Simulation summary

MnSbO4 (space group Pnc2)
functional: r2SCAN+U
electron mass (along c): 2.2 m_e
electron mass (along b): 2.3 m_e

ordered MgTe0.8Se0.2 (space group P3m1, trigonal)
functional: r2SCAN+rVV10
electron mass (in the ab plane): 0.26 m_e
electron mass (along c): 4.2 m_e